crystal, symmetry, method, average volume per atom [Å^3/atom]
As2SSeCl2, P2_1/m, PBE+D3(BJ), 23